First-principles data

1. thallium palladium selenide Tl2Pd5Se6 (#164): PBEsol bulk modulus B 67 GPa, modulus of elasticity in shear 18 GPa, Young modulus 50 GPa
2. PbHClF2 (P21/m): DD-r2SCANH with spin-orbit coupling Eg^dir − Eg (DD-r2SCANH) 0.00 eV
3. Tl2(C3H6)(B12H12) (#146): HSE06 calculated VBM–CBM gap 5.6 eV
4. LuMgPd2 intermetallic (#123): r²SCAN V/N 18 Å3/atom
5. ordered K2Se0.5S0.5 (#141): an independent-particle absorption spectrum (r2SCAN, shifted to HSE06's gap) birefringence Δn at 589 nm 0.000, refractive index at 589 nm 1.86, calculated offset of the absorption edge above Eg 0.17 eV
6. tantalum cobalt silicide TaCoSi (#62): r2SCAN+rVV10 calculated VBM–CBM gap 0.0 eV
7. Ca5Ga3 intermetallic (#140): r2SCAN, for the best-conducting or the mean polarisation (remark: above a zero of ε1 at 1.34 eV that is too damped to count) energy of the first plasmon for the polarisation of highest conductivity or averaged over polarisations 11.28 eV
8. uranium nickel boride UNi2B2 (#139): r²SCAN highest magnetic moment on any atom 2.11 μB, Js 0.00 T, magnitude of the spin polarisation P at the Fermi energy 0.0 %, E(lowest non-FM order) − E(FM) -4.7 meV per magnetic atom